1. excess oxygen atom in a-Ti47N33O20, mean over cells, at the highest saddle of the easiest endless path: DFT (r2SCAN) (remark: a learned potential made the glass) first-neighbour distance of O 1.91 angstrom, first-shell coordination number of O 3.3